* Bi<sub>2</sub>Mn<sub>2</sub>Ba(20-21) slab (space group P-3m1): r2SCAN+rVV10 (remark: may be polar) surface formation energy 0.81 J m⁻²
* Ti9C6Bi2 (space group Cm): r2SCAN (remark: the magnetic order is undecided) highest magnetic moment on any atom 0.11 μ_B, spontaneous magnetization 0.05 T, unsigned degree of spin polarisation at E<sub>F</sub> 15 %
* TiAg<sub>2</sub>Te<sub>3</sub> (space group C2/m): r2SCAN+rVV10 formation energy -0.32 eV/atom
* Zn<sub>2</sub>FeRuP<sub>4</sub>O<sub>14</sub> (space group P-1): r2SCAN+rVV10 modulus of elasticity in shear 56 GPa, modulus of elasticity 148 GPa
* Ru<sub>2</sub>HfY (space group P4/mmm): r2SCAN net spin moment 0.00 μB per atom
* Ga<sub>3</sub>Ta<sub>2</sub>Zr<sub>3</sub>C(0001) slab (space group P6<sub>3</sub>/mcm): PBEsol surface formation energy 2.44 J m⁻²
* Mg<sub>3</sub>YCa<sub>3</sub>LiSeS<sub>7</sub> (space group R3m): PBEsol formation energy -1.82 eV/atom
* Al3BC3 (space group P-3c1): r2SCAN compression modulus 159 GPa; vs measured: Al3BC3 (phase not stated): bulk modulus 123 GPa (ceramic)
* LiSbO<sub>3</sub> (space group R-3): DD-r2SCANH with spin-orbit coupling DD-r2SCANH minimum direct gap minus fundamental gap 0.19 eV
* RuZr<sub>3</sub>Ba<sub>24</sub>O<sub>31</sub>S (space group P4mm): r2SCAN volume 20.9 Å3/atom
* Cu<sub>2</sub>YCsOI<sub>4</sub> (space group Pmma): PBEsol theoretical density 5.26 g cm⁻³
* Mo<sub>7</sub>Mg<sub>3</sub>O<sub>24</sub> (space group P2<sub>1</sub>): r2SCAN+U theoretical density 3.21 g cm⁻³, decomposition energy ΔE<sub>d</sub> (compound minus competing phases) 56 meV/atom
* BiSr<sub>4</sub>LiTe<sub>3</sub> (space group P4/nmm): HSE06 theoretical electronic band gap 0.80 eV
* CrCuO<sub>4</sub> (space group P2<sub>1</sub>/m): HSE06 theoretical electronic band gap 2.80 eV
* InPt<sub>8</sub>Ti<sub>7</sub>Si<sub>8</sub> (space group F-43m): r2SCAN volume 17.1 Å3/atom
* CuAgLu<sub>2</sub>S<sub>4</sub> (space group P3m1): r2SCAN net spin moment 0.00 μB per atom
* NiSeO<sub>3</sub> (space group Pnma): r2SCAN+U+rVV10 formation energy -1.07 eV/atom; vs measured: NiSeO3 (phase not stated): formation enthalpy -135.6 kcal/mol (298 K)
* CaBa<sub>2</sub>H<sub>6</sub> (space group P-3m1): r2SCAN+rVV10 theoretical density 3.72 g cm⁻³, decomposition energy ΔE<sub>d</sub> (compound minus competing phases) 45 meV/atom, cohesive energy 2.92 eV/atom
* RbNb2O4 (space group Amm2): r2SCAN modulus of elasticity in shear 94 GPa, modulus of elasticity 235 GPa
* MnP-type IrSi: r2SCAN modulus of elasticity in shear 96 GPa, modulus of elasticity 252 GPa
* AlInGe<sub>2</sub>Se<sub>2</sub>(0001) slab (space group R3m), against: TiO2: band alignment (HSE06, as a correction to r2SCAN+rVV10) (remark: from the mean of two unlike faces) electron barrier height Φ<sub>e</sub> from rutile-phase TiO<sub>2</sub> at the lowest-energy face calculated with HSE06 0.94 eV, HSE06 hole injection barrier from rutile TiO<sub>2</sub> -3.03 eV, HSE06 minimum band offset relative to rutile TiO<sub>2</sub> -3.03 eV
* TiTa6CrP8 (space group Cmm2): PBEsol net spin moment 0.00 μB per atom
* BaAc9ON8H (space group P4/mmm): r2SCAN+rVV10 volume 20.8 Å3/atom
* MnAg<sub>2</sub>Na<sub>4</sub>Cl<sub>8</sub> (space group C2/m): r2SCAN+rVV10 formation energy -1.65 eV/atom
* GdTi16Ge15O48 (space group P1): r2SCAN+U+rVV10 theoretical density 4.29 g cm⁻³, decomposition energy ΔE<sub>d</sub> (compound minus competing phases) 134 meV/atom
* NiCu<sub>2</sub>Te<sub>2</sub> (space group P2<sub>1</sub>/m): r2SCAN formation energy -0.09 eV/atom
* MoW<sub>2</sub>PbCs<sub>2</sub>O<sub>12</sub> (space group C2): r2SCAN compression modulus 83 GPa
* Au<sub>2</sub>Si<sub>9</sub>O<sub>19</sub> (space group Cmcm): HSE06 volume 20.1 Å3/atom
* RbRh2HgSn5 (space group I4/mcm), (001) surface, another cut: r2SCAN surface formation energy 0.28 J m⁻²
* Mn<sub>4</sub>Cu<sub>7</sub>SrGe<sub>4</sub>PSe<sub>15</sub> (space group P1): r2SCAN theoretical density 5.08 g cm⁻³, decomposition energy ΔE<sub>d</sub> (compound minus competing phases) 85 meV/atom, cohesive energy 3.59 eV/atom
* BiLu<sub>2</sub>O<sub>2</sub> (space group P-3m1): r2SCAN+rVV10 net spin moment 0.00 μB per atom
* Hf<sub>6</sub>TlNa<sub>2</sub>N<sub>9</sub> (space group P-31m), Va<sub>N</sub> (q = 0) center, at the N-rich extreme: PBEsol defect formation energy 3.41 eV